Computed values

formula & space group & case & method & specific surface energy [J/m^2] \\
\hline
GaAlAsSb & No. 156 & (11-20) slab, 6.3 Å film & PBE & 0.46 \\